Simulation summary

Compound	System	Theory	Remark	Initial-state chemical shift of the Zn 1s binding energy from its mean in the defect-free film [eV]	Initial-state Zn 1s core-level binding energy shift relative to the same atom in the defect-free structure [eV]
amorphous ternary oxide containing indium and zinc in a mole ratio of 1 to 5	Zn atom (neighbours O at 1.93, 1.98, 2.02 and 2.40 Å; nearest metal Zn at 2.98 Å; 2.41 Å from the defect) at interstitial H (charge +1; as a hydroxyl; nearest metals Zn at 2.3 Å, Zn at 2.4 Å, Zn at 2.5 Å, Zn at 2.6 Å and Zn at 3.1 Å)	r2SCAN	not checked against measurements; a learned potential made the glass; without the cell's charged background, about 0.2 eV higher per unit of positive charge; with the core hole its sign may differ	0.73	0.45
amorphous ternary oxide containing gallium and zinc in a mole ratio of 1 to 5	Zn atom (bonded to 4 O; 3.53 Å from the defect) at an O vacancy (charge +2; the missing O was bonded to 2 Ga and 1 Zn; nearest metals Ga at 1.9 Å, Zn at 2.2 Å, Zn at 3.3 Å, Zn at 3.5 Å and Zn at 3.5 Å)	r2SCAN	not checked against measurements; a learned potential made the glass; includes a lasting rearrangement of the glass; without the cell's charged background, about 0.2 eV higher per unit of positive charge; with the core hole its sign may differ	-0.24	-0.10